Formula	Symmetry	System	Method	Result
MgPt₅Ag₂	P2/m, #10	-	r²SCAN	calculated band gap 0.00 eV
(0001)-oriented Cu₃Te surface	R3̄m, #166	-	r²SCAN	γ_surf 0.03 J m-2
Mg2PN3	P42/mnm	(100) surface	r²SCAN	ionization energy 4.91 eV
FeMoO4	P-1	face: (0 1 0)	r2SCAN+U	OER overpotential 1.22 V; reaction free energy of the OH* → O* step 1.14 eV; OH adsorption free energy 0.81 eV